Simulation summary

DFT-PBEsol predicts that Co5As (space group Cmmm, No. 65) has a longitudinal speed of sound in a polycrystal of 5.973 km/s, a transverse speed of sound in a polycrystal of 3.101 km/s and an elastic Debye temperature of 468.4 K.
DFT-PBEsol gives Hf2Zr4Ga3O3 (space group P1, No. 1) a longitudinal speed of sound in a polycrystal of 4.983 km/s, a transverse speed of sound in a polycrystal of 2.365 km/s and an elastic Debye temperature of 318.5 K.
PET-OMAD-S (machine-learned potential) predicts that WV2 (space group Fd-3m, No. 227) has a longitudinal speed of sound in a polycrystal of 5.443 km/s, a transverse speed of sound in a polycrystal of 2.690 km/s and an elastic Debye temperature of 375.3 K.
DFT-PBEsol gives Fe2Mn3Ni (space group C2/m) (remark: not the ground state; doubtful) a longitudinal speed of sound in a polycrystal of 6.966 km/s, a transverse speed of sound in a polycrystal of 4.109 km/s and an elastic Debye temperature of 622.9 K.
DFT-PBEsol predicts that Ca3MgSe4 (space group Pm-3m, No. 221) has a longitudinal speed of sound in a polycrystal of 5.077 km/s, a transverse speed of sound in a polycrystal of 3.001 km/s and an elastic Debye temperature of 342.0 K.
DFT-PBEsol gives ordered In0.25Ga0.25Al0.5Sb0.5As0.5 (space group Cm, No. 8) a longitudinal speed of sound in a polycrystal of 4.501 km/s, a transverse speed of sound in a polycrystal of 2.521 km/s and an elastic Debye temperature of 278.1 K.
DFT-r2SCAN gives antiperovskite Y3AlC a longitudinal speed of sound in a polycrystal of 6.375 km/s, a transverse speed of sound in a polycrystal of 4.005 km/s and an elastic Debye temperature of 459.3 K.
DFT-PBEsol predicts that ordered Zr0.5Ti0.5V2Mo3 (space group C2/m, No. 12) has a longitudinal speed of sound in a polycrystal of 5.641 km/s, a transverse speed of sound in a polycrystal of 2.312 km/s and an elastic Debye temperature of 317.1 K.
DFT-PBEsol gives Y3ZnCd2In6 (space group C2/m, No. 12) a longitudinal speed of sound in a polycrystal of 4.034 km/s, a transverse speed of sound in a polycrystal of 2.349 km/s and an elastic Debye temperature of 274.2 K.
DFT-PBEsol gives Sr2CuNi2 (space group Immm) a longitudinal speed of sound in a polycrystal of 3.907 km/s, a transverse speed of sound in a polycrystal of 2.125 km/s and an elastic Debye temperature of 259.6 K.
PET-OMAD-S (machine-learned potential) gives MgZnSi (space group F-43m, No. 216) a longitudinal speed of sound in a polycrystal of 5.383 km/s, a transverse speed of sound in a polycrystal of 2.624 km/s and an elastic Debye temperature of 337.9 K.
DFT-PBEsol gives V6Mo3Ti2Cr (space group Immm) a longitudinal speed of sound in a polycrystal of 5.897 km/s, a transverse speed of sound in a polycrystal of 2.379 km/s and an elastic Debye temperature of 334.1 K.
DFT-PBEsol predicts that Hf2ZrTi3Al6 (space group C2/m, No. 12) has a longitudinal speed of sound in a polycrystal of 5.801 km/s, a transverse speed of sound in a polycrystal of 3.292 km/s and an elastic Debye temperature of 422.7 K.
DFT-PBEsol predicts that ordered Al0.8Ga0.2Sb0.8As0.2 (space group Imm2, No. 44) has a longitudinal speed of sound in a polycrystal of 4.693 km/s, a transverse speed of sound in a polycrystal of 2.644 km/s and an elastic Debye temperature of 289.4 K.
PET-OMAD-S (machine-learned potential) predicts that LiMgAs (space group F-43m) has a longitudinal speed of sound in a polycrystal of 5.648 km/s, a transverse speed of sound in a polycrystal of 3.348 km/s and an elastic Debye temperature of 410.8 K.
DFT-PBEsol gives AlPOTe2Se (space group P1, No. 1) a longitudinal speed of sound in a polycrystal of 2.716 km/s, a transverse speed of sound in a polycrystal of 1.570 km/s and an elastic Debye temperature of 174.6 K.